DFT results

When the (110) surface of Mn2As [F-43m] (9.7 Å film) is calculated with SevenNet-l3i5 (machine-learned potential), the γ_surf is 1.9 J m-2.
When the (11-20) surface of hexagonal V4ZnC2S [No. 187] (4.5 Å film) is calculated with r2SCAN, the γ_surf is 2.2 J m-2.